DFT results

| Compound | Case | Theory | Remark | Harmonic wavenumber [cm⁻¹] |
|---|---|---|---|---|
| a-SiO₂ with 4.1 surface OH sites per nm² | band of the Si-O stretch of OH bonded to Si (the lower in wavenumber of 2 such; one mode per cell) at the reacting site after the step O-H* + O-Hf(OH)3* → (O)2Hf(OH)2* + H2O (earlier: HfCl4 binds at O-H and loses Cl as HCl, then H2O replaces the grafted group's Cl with OH, releasing HCl (three times)), 1.5 nm² per periodic cell | rev-vdW-DF2 | such values missed their lab check in r2SCAN+rVV10; one small patch, and a learned potential made the glass; the product may have lower forms | 979 |